DFT results

1. Pd3AgS4 (P4_2/m), Se atom occupying a S lattice site, sublattice concentration 1/16: r²SCAN a-axis lattice constant 6.682 Å, unit-cell parameter c 6.620 Å, ⟨dNN⟩ (dopant site, 4-fold coordination) 2.474 Å, relative change in volume per atom 0.902 %
2. Ca2Al2O5 (Ima2), Ti substituting for Ca, 1 in 8: HSE06 a-axis lattice constant 14.22 Å, b-axis lattice constant 5.405 Å, unit-cell parameter c 5.230 Å, ⟨dNN⟩ (dopant site, 7-fold coordination) 2.312 Å, relative change in volume per atom -0.995 %
3. Heusler MnCo2Ge, Cu atom occupying a Ge lattice site, sublattice concentration 1/8: r²SCAN a-axis lattice constant 5.688 Å, ⟨dNN⟩ (dopant site, 8-fold coordination) 2.458 Å, relative change in volume per atom 0.141 %
4. InGa4AlSb6 (Pm), Sn atom occupying an Al lattice site, sublattice concentration 1/4: r²SCAN a-axis lattice constant 7.666 Å, b-axis lattice constant 4.418 Å, unit-cell parameter c 10.78 Å, ⟨dNN⟩ (dopant site, 4-fold coordination) 2.846 Å, relative change in volume per atom 1.658 %
5. AlB2N3 (P6_3mc), In atom occupying an Al lattice site, In doping level: 25%: r²SCAN a-axis lattice constant 2.773 Å, unit-cell parameter c 13.90 Å, ⟨dNN⟩ (dopant site, 4-fold coordination) 2.050 Å, relative change in volume per atom 4.283 %
6. TiCoNiGa (F-43m), Hf substituting for Ti, 1 in 8: r²SCAN a-axis lattice constant 5.872 Å, ⟨dNN⟩ (dopant site, 8-fold coordination) 2.594 Å, relative change in volume per atom 1.398 %
7. Mn2Rh9Ni (P4/mmm), Au atom occupying a Ni lattice site, sublattice concentration 1/4: r²SCAN (remark: doubtful) a-axis lattice constant 3.793 Å, unit-cell parameter c 11.39 Å, ⟨dNN⟩ (dopant site, 12-fold coordination) 2.725 Å, relative change in volume per atom 0.973 %
8. hexagonal InGaO3 (P63/mmc), Be substituting for Ga, 1 in 6: PBEsol a-axis lattice constant 3.288 Å, unit-cell parameter c 12.16 Å, ⟨dNN⟩ (dopant site, 5-fold coordination) 1.859 Å, relative change in volume per atom -1.654 %
9. Ba3Mn2WO9 (P-3m1): r²SCAN a-axis lattice constant 5.689 Å, unit-cell parameter c 7.000 Å
10. monoclinic BaBiO3 (C2/m), As substituting for Bi (site 1 of 2), 12.5% As: HSE06 a-axis lattice constant 10.62 Å, b-axis lattice constant 6.072 Å, unit-cell parameter c 6.114 Å, ⟨dNN⟩ (dopant site, 6-fold coordination) 1.887 Å, relative change in volume per atom -2.539 %
11. 2H-silver, Al at a substitutional site, sublattice concentration 1/36: r²SCAN a-axis lattice constant 2.901 Å, unit-cell parameter c 4.738 Å, ⟨dNN⟩ (dopant site, 12-fold coordination) 2.874 Å, relative change in volume per atom -0.481 %
12. NbRu2Al (Fm-3m), Au atom occupying an Al lattice site, sublattice concentration 1/8: r²SCAN a-axis lattice constant 6.169 Å, ⟨dNN⟩ (dopant site, 8-fold coordination) 2.754 Å, relative change in volume per atom 0.710 %
13. Pb4Cd2Se3Te3 (Cm), In atom occupying a Pb lattice site (site 2 of 4), sublattice concentration 1/12: r²SCAN a-axis lattice constant 14.43 Å, b-axis lattice constant 4.376 Å, unit-cell parameter c 12.41 Å, ⟨dNN⟩ (dopant site, 6-fold coordination) 3.084 Å, relative change in volume per atom -0.697 %
14. Mg2GdNi9 (R-3m): PBEsol a-axis lattice constant 4.788 Å, unit-cell parameter c 23.34 Å
15. aluminum diboride (P6/mmm), Au atom occupying an Al lattice site, sublattice concentration 1/24: r²SCAN a-axis lattice constant 3.003 Å, unit-cell parameter c 3.287 Å, ⟨dNN⟩ (dopant site, 12-fold coordination) 2.472 Å, relative change in volume per atom 1.216 %
16. ZnHfO3 (R3c): HSE06 a-axis lattice constant 5.277 Å, unit-cell parameter c 14.30 Å, crystallographic density Dx 8.433 g cm⁻³, mean NN distance 2.012 Å, mean interatomic distance between hafnium and its 6 nearest neighbouring atoms 2.080 Å
17. Cs2SeF4Cl2 (I4/m): PBEsol a-axis lattice constant 7.239 Å, unit-cell parameter c 9.765 Å
18. Sc4Ir2In (R-3m): r²SCAN a-axis lattice constant 4.668 Å, unit-cell parameter c 22.19 Å
19. Mn2InTaO6 (R3), S atom occupying an O lattice site (site 1 of 2), sublattice concentration 1/24: r²SCAN a-axis lattice constant 5.384 Å, unit-cell parameter c 14.39 Å, ⟨dNN⟩ (dopant site, 4-fold coordination) 2.392 Å, relative change in volume per atom 2.772 %
20. TiMoMn4 (F-43m), Cd substituting for Mn, 1 in 16: r²SCAN a-axis lattice constant 6.719 Å, ⟨dNN⟩ (dopant site, 6-fold coordination) 2.528 Å, relative change in volume per atom 3.214 %
21. ZrRu2Sn (P4/mmm): r²SCAN a-axis lattice constant 4.479 Å, unit-cell parameter c 3.320 Å
22. stannite copper cadmium tin sulfide, As atom occupying a Sn lattice site, sublattice concentration 1/4: r²SCAN a-axis lattice constant 5.573 Å, unit-cell parameter c 10.85 Å, ⟨dNN⟩ (dopant site, 4-fold coordination) 2.399 Å, relative change in volume per atom -0.611 %
23. YVO4 (I41/amd), Pt substituting for Y, 1 in 6: HSE06 a-axis lattice constant 7.170 Å, unit-cell parameter c 6.250 Å, ⟨dNN⟩ (dopant site, 8-fold coordination) 2.586 Å, relative change in volume per atom 1.073 %
24. Ti2Mn4Al3 (P-3m1): PBEsol a-axis lattice constant 4.172 Å, unit-cell parameter c 7.600 Å
25. YCu4Ga6 (P-6m2), Al substituting for Ga (12-fold site), 1 in 18: r²SCAN a-axis lattice constant 7.071 Å, unit-cell parameter c 3.965 Å, ⟨dNN⟩ (dopant site, 12-fold coordination) 2.812 Å, relative change in volume per atom -0.120 %
26. Ta5Al3 (Cmmm), Si atom occupying an Al lattice site (next to 4 Al and 8 Ta), sublattice concentration 1/12: r²SCAN a-axis lattice constant 8.494 Å, b-axis lattice constant 8.735 Å, unit-cell parameter c 3.649 Å, ⟨dNN⟩ (dopant site, 12-fold coordination) 2.874 Å, relative change in volume per atom -0.522 %
27. Zr2IrPt3Si4 (P-4m2): r²SCAN a-axis lattice constant 3.879 Å, unit-cell parameter c 10.61 Å
28. Hf4PtPd (P4/mmm), Ti atom occupying a Hf lattice site (next to 9 Hf, 1 Pd and 4 Pt), Ti doping level: 12.5%: r²SCAN a-axis lattice constant 3.264 Å, unit-cell parameter c 10.62 Å, ⟨dNN⟩ (dopant site, 14-fold coordination) 3.082 Å, relative change in volume per atom -2.114 %
29. Sc3Ir3Ge2Si (P31m), Pt atom occupying an Ir lattice site, sublattice concentration 1/9: r²SCAN a-axis lattice constant 6.632 Å, unit-cell parameter c 3.812 Å, ⟨dNN⟩ (dopant site, 12-fold coordination) 2.838 Å, relative change in volume per atom 0.433 %
30. 2H-silicon: r²SCAN a-axis lattice constant 3.835 Å, unit-cell parameter c 6.337 Å [expt.: a = 3.8, c = 6.28 Å (δ-Si, α-La type, decompressed from β-Si)]
31. Rb2As2SSe3 (P1): HSE06 a-axis lattice constant 6.729 Å, b-axis lattice constant 6.831 Å, unit-cell parameter c 7.046 Å
32. YGaN2 (P3m1): r²SCAN a-axis lattice constant 3.536 Å, unit-cell parameter c 5.484 Å